Simulation summary

formula & space group & method & mean energy of the longitudinal polar phonons [meV] \\
\hline
Ba₃P₄ & Fdd2 & r2SCAN+rVV10 and r2SCAN & 23 \\
AlInSe₃ & Cmc2₁ & r2SCAN+rVV10 and r2SCAN & 27 \\
half-Heusler AsLiMg & - & r2SCAN meta-GGA & 41 \\
SSeW & P6̄m2 & r2SCAN+rVV10 and r2SCAN & 32 \\
BeS₅Zn₄ & I4̄m2 & r2SCAN meta-GGA & 47 \\
CsCuSe₄Sm₂ & Cmcm & r2SCAN+rVV10 and r2SCAN & 23 \\
Cu₂O₂Sr & I4₁/amd & r2SCAN meta-GGA & 31 \\
RbNdSe2 & R-3m & r2SCAN+rVV10 and r2SCAN & 23 \\
Al₂CaN₆Si₂Sr & P1 & r2SCAN meta-GGA & 72 \\
BaF₄H₂O₂Te & Pmn2₁ & r2SCAN meta-GGA & 46 \\
In2AlAs3 & I-4m2 & r2SCAN+rVV10 and r2SCAN & 32 \\
MgO₈Zn₇ & P3m1 & r2SCAN meta-GGA & 71 \\
PS₄Y & P1̄ & r2SCAN+rVV10 and r2SCAN & 33 \\
Ag₂BiS₄Y & P2/m & r2SCAN meta-GGA & 25 \\
AgInS₄Zn₂ & I4̄2m & r2SCAN meta-GGA & 38 \\
As₂Be₂Mg & P3̄m1 & r2SCAN meta-GGA & 41 \\